## tantalum molybdenum arsenide Ta4MoAs4 (I4/m)
the bands' velocities (r2SCAN, with PBEsol's spin-orbit correction) results
plasma energy in r2SCAN, with any correction for spin-orbit coupling: 2.31 eV

## chalcopyrite zinc silicon diphosphide, temperature: 300, mass of: Si, mass: 65.4
Boltzmann equation in r2SCAN, with Si's mass set to 65.4 results
share of the lattice thermal conductivity that is tunnelling between modes at 300 K by the Boltzmann equation in r2SCAN, with one element's mass changed: 0.43 %
share of the heat-carrying phonons' scattering that is by four-phonon collisions at 300 K by the Boltzmann equation in r2SCAN, with one element's mass changed: 7.0 %
free path beyond which half of the heat is carried at 300 K by the Boltzmann equation in r2SCAN, with one element's mass changed: 550.9 nm
lattice thermal conductivity along a at 300 K by the Boltzmann equation in r2SCAN, with one element's mass changed: 38.82 W/(m K)
lattice thermal conductivity along b at 300 K by the Boltzmann equation in r2SCAN, with one element's mass changed: 38.82 W/(m K)
lattice thermal conductivity along c at 300 K by the Boltzmann equation in r2SCAN, with one element's mass changed: 39.43 W/(m K)